| Formula | Space group | Theory | Remark | c44 [GPa] | Poisson's ratio (Hill) | Polycrystalline longitudinal elastic wave velocity vl [km/s] | Speed of sound (shear waves, polycrystal) [km/s] | θD^el [K] |
|---|---|---|---|---|---|---|---|---|
| LaAuSi | P63mc | SevenNet-l3i5 (machine-learned potential) | doubtful | 29.01 | 0.337 | 3.800 | 1.884 | 219.3 |